[HSE06] CuAuBa2(110) surface (Fm-3m), 8.2 Å thick: work function φ = 2.34 eV
[HISS] AlGaS3(010) surface (Pnma), 5.3 Å thick: ionization energy = 7.58 eV
[PBEsol] In2GeSTe2 (P3m1), neutral Te vacancy (next to 6 In), 24-atom cell, from the pure elements: formation energy E_f = 0.91 eV
[PBEsol] Ti2Mo3 (R-3m): electronic DOS in a window of about ±0.2 eV centered on the Fermi energy = 0.959 states/eV per atom
[r2SCAN+D3(BJ)-ATM] VNbS5 (P21/m), nanosheet, 1-layer-thick film: work function φ = 4.94 eV
[r2SCAN+D3(BJ)-ATM] ZrF4 (Ccce), nanosheet, 1-layer-thick film: calculated E_g^dir = 6.316 eV
[r2SCAN+D3(BJ)] Zn5Cd2MgO8 (Pm): calculated widest band gap in the vicinity of the Fermi level = 0.745 eV, calculated gap between the highest occupied and lowest unoccupied levels = 0.745 eV
[PBEsol] AlY4S3 (Cmmm), neutral aluminum vacancy defect (Vac(Al)), 32-atom simulation cell, with respect to the elemental phases: formation energy E_f = 0.46 eV
[DD-RSH-CAM] YLaO3 (P-6m2), neutral lanthanum vacancy defect (Vac(La)), 30-atom simulation cell: calculated widest band gap in the vicinity of the Fermi level = 2.721 eV, calculated gap between the highest occupied and lowest unoccupied levels = 0.000 eV, total magnetization of the cell = 3 μ_B, maximum site-projected spin moment = 0.484 μ_B
[HSE06] InAuTe2, nanosheet: ionization energy = 6.19 eV
[HSE06] GaAlSc6O2 (Fmmm): formation energy from the elements = -1.46 eV per atom
[PET-OMat-S (machine-learned potential)] PtNi3Ge2 (P4mm), Pb substituting for Ge (next to 5 Ni and 4 Pt), 1 in 8: substitution energy = 1.77 eV
[HSE06] CaTi2O4 (Cmcm), Zr substituting for Ti, 1 in 12 (remark: doubtful: it includes the strain energy of another functional's geometry): substitution energy = -0.13 eV
[LDA] SnNbY (P4/nmm), neutral yttrium interstitial (Y(i)), 24-atom simulation cell, with respect to the elemental phases (remark: doubtful: it includes the strain energy of another functional's geometry): formation energy E_f = 2.43 eV
[PBEsol] CuZr4C2N(11-20) surface (R-3m), 8.2 Å thick: electronic DOS in a window of about ±0.2 eV centered on the Fermi energy = 0.470 states/eV per atom
[mBEEF] ZnCo2Sc3(101) surface (P4/mmm), 8.9 Å thick: calculated bandgap energy = 0.00 eV
[MVS] Zn7S3Se4 (R3m), bismuth-for-selenium substitution (Bi(Se)) (site 2 of 4), 1 of 12 replaced: calculated gap between the highest occupied and lowest unoccupied levels = 0.000 eV
[PBEsol] Ge7Si6C3 (R3m), arsenic-for-germanium substitution (As(Ge)) (site 1 of 7), 14.3% As doping: cell length a = 3.473 Å, length of lattice vector c = 80.99 Å, mean distance between the dopant and its 4 nearest neighbours = 2.608 Å, relative change in volume per atom = 1.996 %
[LDA (VWN)] AgPt4 (C2/m): electronic DOS in a window of about ±0.4 eV centered on the Fermi energy = 1.209 states/eV per atom
[r2SCAN] PdZr6Te2 (P31m), neutral zirconium vacancy defect (Vac(Zr)) (12-fold site), 27-atom simulation cell, with respect to the elemental phases: formation energy E_f = 2.11 eV
[PBEsol] RuPuB4 (Cmmm) (remark: not the ground state): electronic DOS in a window of about ±0.4 eV centered on the Fermi energy = 0.875 states/eV per atom, spin polarisation of the electronic states near the Fermi level = 69.23 %, maximum site-projected spin moment = 4.113 μ_B
[LDA] GaZn2Ca3(110) surface (P4/mmm), 5.1 Å thick: calculated bandgap energy = 0.00 eV
[PBEsol] AlVO3(001) surface (P21/m), 14.0 Å thick (remark: not the ground state): magnetic moment per atom = 0.40 μB/atom
[r2SCAN] Ag2In2Te3Se (C2): m_e* = 0.06 m_e